Computed values

At the r²SCAN+rVV10 level, La4BiSbS2 in P2/m, monoclinic shows a quadrupole coupling size (Sb) of 21.7 MHz and a highest NQR line (Sb) of 6.49 MHz.